Simulation summary

## 2H-MoSe2 (P63/mmc) with Re on 12.5% of the Mo sites (2.0×10²¹ cm⁻³), bulk layered crystal, periodic array of neutral dopants, at the undoped r2SCAN+rVV10 lattice, no spin-orbit coupling
r²SCAN on r²SCAN+rVV10 geometries results
remark: not checked against measurements
Fermi level relative to the conduction band minimum in the rigid-band model of the undoped host with the same number of electrons: 0.228 eV
rigid-band density of states at the Fermi level of the undoped host at the same electron concentration: 2e+22 per eV per cm³

## SiGe (F-43m) with 6.25% of the Ge atoms replaced by Bi (1.5×10²¹ cm⁻³), long-range-ordered alloy, regularly spaced neutral dopants, constrained to the pristine r2SCAN cell, no SO coupling
HSE06 on r²SCAN geometries results
remark: not checked against measurements
Fermi level relative to the conduction band minimum in the rigid-band model of the undoped host with the same number of electrons: 0.370 eV
rigid-band density of states at the Fermi level of the undoped host at the same electron concentration: 6.8e+21 per eV per cm³

## F-43m InAs containing 5.6×10²⁰ cm⁻³ of Se_As defects (3.12% of As sites), periodic dopant array, charge state q = 0, cell fixed to the undoped r2SCAN+rVV10 lattice, no SOC
r2SCAN results
remark: not checked against measurements; the sampled k-points may miss some valleys
Fermi energy E_F above the conduction-band minimum (CBM): 1.318 eV

## In2O3 (Ia-3) with Sn on 1.56% of the In sites (4.8×10²⁰ cm⁻³), periodic array of neutral dopants, site beside 6 O, at the undoped r2SCAN lattice, site symmetry -3, no spin-orbit coupling
LAK on r²SCAN geometries results
remark: not checked against measurements; another form is close in energy, and other methods may prefer it
Fermi level relative to the conduction band minimum in the rigid-band model of the undoped host with the same number of electrons: 0.813 eV
rigid-band density of states at the Fermi level of the undoped host at the same electron concentration: 1.1e+21 per eV per cm³

## Sb-doped Si3Ge (P-4m2, 6.25% of Ge sites substituted, 7.5×10²⁰ cm⁻³), long-range-ordered alloy, regularly spaced neutral dopants, constrained to the pristine r2SCAN cell, no SO coupling
HSE06 on r²SCAN geometries results
remark: not checked against measurements; the sampled k-points may miss some valleys
Fermi energy E_F above the conduction-band minimum (CBM): 0.471 eV

## 4H-SiC (space group P6₃mc) in which As replaces 2.08% of the Si atoms (1.0×10²¹ cm⁻³), neutral dopant in a periodic supercell, quasi-cubic site with 4 C neighbors, undoped r2SCAN lattice parameters, 3m site symmetry, without SOC
r2SCAN results
remark: not checked against measurements; another form is close in energy, and other methods may prefer it
Fermi level relative to the conduction band minimum in the rigid-band model of the undoped host with the same number of electrons: 0.331 eV
rigid-band density of states at the Fermi level of the undoped host at the same electron concentration: 6.6e+21 per eV per cm³

## hexagonal SiC (4H, P6₃mc) containing 7.6×10²⁰ P atoms/cm³ in place of 1.56% of the C atoms, neutral dopants periodically arranged on hexagonal sites (4 Si neighbors, symmetry 3m), undoped lattice constants from r2SCAN, SOC omitted
r2SCAN results
remark: not checked against measurements; another form is close in energy, and other methods may prefer it
Fermi level relative to the conduction band minimum in the rigid-band model of the undoped host with the same number of electrons: 0.290 eV
rigid-band density of states at the Fermi level of the undoped host at the same electron concentration: 5.7e+21 per eV per cm³

## heavily yttrium-doped ZnO (P63mc, 6.25% of the zinc replaced, 2.6×10²¹ dopant atoms/cm³), periodically doped with neutral impurities, r2SCAN cell parameters from before doping, excluding SOC
TASK on r²SCAN geometries results
remark: not checked against measurements
Fermi level relative to the conduction band minimum in the rigid-band model of the undoped host with the same number of electrons: 1.711 eV
rigid-band density of states at the Fermi level of the undoped host at the same electron concentration: 3.2e+21 per eV per cm³

## P42/mnm phase of SnO2 containing 1.7×10²¹ chlorine atoms per cm³ in place of 3.12% of its oxygen atoms, periodic neutral dopants on C_2v sites, pristine r2SCAN cell, no SOC
LAK on r²SCAN geometries results
remark: not checked against measurements; another form is close in energy, and other methods may prefer it
E_F − E_CBM of the pure host at equal electron concentration with a homogeneous compensating background charge: 1.542 eV

## silicon (space group Fd-3m) substitutionally doped with antimony to 7.7×10²⁰ atoms/cm³ (1.56 atomic percent), periodically doped with neutral impurities, r2SCAN cell parameters from before doping, excluding SOC
TASK on r²SCAN geometries results
remark: not checked against measurements
Fermi energy E_F above the conduction-band minimum (CBM): 0.240 eV

## F-doped In2O3 (Ia-3, 4.17% of O sites substituted, 1.9×10²¹ cm⁻³), periodically doped with neutral impurities, r2SCAN cell parameters from before doping, excluding SOC
HSE06 on r²SCAN geometries results
remark: not checked against measurements
Fermi level relative to the conduction band minimum in the rigid-band model of the undoped host with the same number of electrons: 1.708 eV
rigid-band density of states at the Fermi level of the undoped host at the same electron concentration: 2.3e+21 per eV per cm³

## germanium (space group Fd-3m) substitutionally doped with bismuth to 3.4×10²⁰ atoms/cm³ (0.781 atomic percent), periodic dopants in the neutral charge state, undoped r2SCAN lattice vectors, spin-orbit effects omitted, bottom of the conduction band taken at L
TASK on r²SCAN geometries results
remark: not checked against measurements; the sampled k-points may miss some valleys
E_F − E_CBM of the pure host at equal electron concentration with a homogeneous compensating background charge: 0.276 eV

## heavily tellurium-doped GaN (P63mc, 2.78% of the nitrogen replaced, 1.2×10²¹ dopant atoms/cm³), periodically doped with neutral impurities, r2SCAN cell parameters from before doping, excluding SOC
r2SCAN results
remark: not checked against measurements
E_F − E_CBM of the pure host at equal electron concentration with a homogeneous compensating background charge: 1.343 eV

## cubic In2O3 (space group Ia-3) in which W replaces 3.12% of the In atoms (9.5×10²⁰ cm⁻³), dopants: neutral and periodic, site neighbors: 6 O, lattice: undoped r2SCAN, site symmetry: 2, SOC: off
TASK on r²SCAN geometries results
remark: not checked against measurements; another form is close in energy, and other methods may prefer it
Fermi level relative to the conduction band minimum in the rigid-band model of the undoped host with the same number of electrons: 1.110 eV
rigid-band density of states at the Fermi level of the undoped host at the same electron concentration: 1.6e+21 per eV per cm³

## P42/mnm phase of SnO2 containing 1.1×10²¹ hydrogen atoms per cm³ in place of 2.08% of its oxygen atoms, periodically doped with neutral impurities, r2SCAN cell parameters from before doping, excluding SOC
r2SCAN results
remark: not checked against measurements
E_F − E_CBM of the pure host at equal electron concentration with a homogeneous compensating background charge: 1.297 eV

## As-doped 3C-SiC (F-43m, 7.6×10²⁰ cm⁻³, 1.56% of Si sites substituted), periodically doped with neutral impurities, r2SCAN cell parameters from before doping, excluding SOC
TASK on r²SCAN geometries results
remark: not checked against measurements
E_F − E_CBM of the pure host at equal electron concentration with a homogeneous compensating background charge: 0.451 eV

## Te-doped 3C-SiC (F-43m, 7.6×10²⁰ cm⁻³, 1.56% of Si sites substituted), periodically doped with neutral impurities, r2SCAN cell parameters from before doping, excluding SOC
r2SCAN results
remark: not checked against measurements
Fermi level relative to the conduction band minimum in the rigid-band model of the undoped host with the same number of electrons: 0.643 eV
rigid-band density of states at the Fermi level of the undoped host at the same electron concentration: 4e+21 per eV per cm³

## 3C-SiC (space group F-43m) doped with 1.8×10²¹ cm⁻³ As occupying 3.7% of the Si sites, periodically doped with neutral impurities, r2SCAN cell parameters from before doping, excluding SOC
HSE06 on r²SCAN geometries results
remark: not checked against measurements
Fermi level relative to the conduction band minimum in the rigid-band model of the undoped host with the same number of electrons: 0.728 eV
rigid-band density of states at the Fermi level of the undoped host at the same electron concentration: 4.2e+21 per eV per cm³

## 3C-SiC (space group F-43m) doped with 1.5×10²¹ cm⁻³ Sb occupying 3.12% of the Si sites, periodically doped with neutral impurities, r2SCAN cell parameters from before doping, excluding SOC
r2SCAN results
remark: not checked against measurements
Fermi level relative to the conduction band minimum in the rigid-band model of the undoped host with the same number of electrons: 0.643 eV
rigid-band density of states at the Fermi level of the undoped host at the same electron concentration: 4e+21 per eV per cm³

## Ta-doped InGaZnO4 (R3m, 11.1% of Ga sites substituted, 1.4×10²¹ cm⁻³), Ga/Zn layer-ordered crystal, periodic neutral dopants, pristine r2SCAN cell, no SOC
HSE06 on r²SCAN geometries results
remark: not checked against measurements
Fermi level relative to the conduction band minimum in the rigid-band model of the undoped host with the same number of electrons: 1.896 eV
rigid-band density of states at the Fermi level of the undoped host at the same electron concentration: 3e+21 per eV per cm³

## N-doped 3C-SiC (F-43m, 7.6×10²⁰ cm⁻³, 1.56% of C sites substituted), periodically doped with neutral impurities, r2SCAN cell parameters from before doping, excluding SOC
TASK on r²SCAN geometries results
remark: not checked against measurements
Fermi energy E_F above the conduction-band minimum (CBM): 0.442 eV

## InAs (F-43m) with 6.25% of the In atoms replaced by Ge (1.1×10²¹ cm⁻³), periodic dopant array, charge state q = 0, cell fixed to the undoped r2SCAN+rVV10 lattice, no SOC
HSE06 on r²SCAN geometries results
remark: not checked against measurements
Fermi level relative to the conduction band minimum in the rigid-band model of the undoped host with the same number of electrons: 1.501 eV
rigid-band density of states at the Fermi level of the undoped host at the same electron concentration: 5e+21 per eV per cm³

## monoclinic β polymorph of Ga2O3 (C2/m) with Ga-site Ge doping (site fraction 4.17%, dopant density 1.6×10²¹/cm³), neutral dopants periodically arranged on C_s sites with 4-fold oxygen coordination, undoped lattice constants from r2SCAN, SOC omitted
HSE06 on r²SCAN geometries results
remark: not checked against measurements; another form is close in energy, and other methods may prefer it
Fermi level relative to the conduction band minimum in the rigid-band model of the undoped host with the same number of electrons: 1.371 eV
rigid-band density of states at the Fermi level of the undoped host at the same electron concentration: 2.2e+21 per eV per cm³

## GaN:Te (P6_3mc, N_Te = 9.2×10²⁰ cm⁻³, substitutional on 2.08% of the N sublattice), periodically doped with neutral impurities, r2SCAN cell parameters from before doping, excluding SOC
TASK on r²SCAN geometries results
remark: not checked against measurements
Fermi level relative to the conduction band minimum in the rigid-band model of the undoped host with the same number of electrons: 1.155 eV
rigid-band density of states at the Fermi level of the undoped host at the same electron concentration: 1.6e+21 per eV per cm³

## P-doped 3C-SiC (F-43m, 7.6×10²⁰ cm⁻³, 1.56% of Si sites substituted), periodically doped with neutral impurities, r2SCAN cell parameters from before doping, excluding SOC
TASK on r²SCAN geometries results
remark: not checked against measurements
E_F − E_CBM of the pure host at equal electron concentration with a homogeneous compensating background charge: 0.451 eV

## InGaZnO4 (R3m) with Sn on 25% of the In sites (3.1×10²¹ cm⁻³), crystal with Ga and Zn in separate layers, periodic array of neutral dopants, at the undoped r2SCAN lattice, no spin-orbit coupling
TASK on r²SCAN geometries results
remark: not checked against measurements
E_F − E_CBM of the pure host at equal electron concentration with a homogeneous compensating background charge: 1.933 eV

## heavily lutetium-doped ZnO (P63mc, 2.78% of the zinc replaced, 1.2×10²¹ dopant atoms/cm³), periodically doped with neutral impurities, r2SCAN cell parameters from before doping, excluding SOC
LAK on r²SCAN geometries results
remark: not checked against measurements
Fermi energy E_F above the conduction-band minimum (CBM): 1.165 eV

## Si3Ge (P-4m2) containing 1.5×10²¹ Bi atoms/cm³ in place of 12.5% of the Ge atoms, long-range-ordered alloy, regularly spaced neutral dopants, constrained to the pristine r2SCAN cell, no SO coupling
TASK on r²SCAN geometries results
remark: not checked against measurements; the Fermi level is uncertain; the sampled k-points may miss some valleys
Fermi energy E_F above the conduction-band minimum (CBM): 0.830 eV

## InGaZnO4 (R3m) doped with tin to 7.7×10²⁰ atoms/cm³ (6.25% of the gallium sites), Ga/Zn layer-ordered crystal, periodic neutral dopants, pristine r2SCAN cell, no SOC
r2SCAN results
remark: not checked against measurements
E_F − E_CBM of the pure host at equal electron concentration with a homogeneous compensating background charge: 1.003 eV

## F-43m InAs containing 2.8×10²⁰ cm⁻³ of Sn_In defects (1.56% of In sites), periodic dopant array, charge state q = 0, cell fixed to the undoped r2SCAN+rVV10 lattice, no SOC
LAK on r²SCAN geometries results
remark: not checked against measurements
Fermi level relative to the conduction band minimum in the rigid-band model of the undoped host with the same number of electrons: 1.073 eV
rigid-band density of states at the Fermi level of the undoped host at the same electron concentration: 1.8e+21 per eV per cm³

## SiGe (F-43m) with 6.25% of the Si atoms replaced by P (1.5×10²¹ cm⁻³), long-range-ordered alloy, regularly spaced neutral dopants, constrained to the pristine r2SCAN cell, no SO coupling
TASK on r²SCAN geometries results
remark: not checked against measurements; the sampled k-points may miss some valleys
E_F − E_CBM of the pure host at equal electron concentration with a homogeneous compensating background charge: 0.376 eV

## hexagonal SiC (4H, P6₃mc) containing 7.6×10²⁰ Sb atoms/cm³ in place of 1.56% of the C atoms, neutral dopants periodically arranged on hexagonal sites (4 Si neighbors, symmetry 3m), undoped lattice constants from r2SCAN, SOC omitted
r2SCAN results
remark: not checked against measurements; another form is close in energy, and other methods may prefer it
E_F − E_CBM of the pure host at equal electron concentration with a homogeneous compensating background charge: 0.290 eV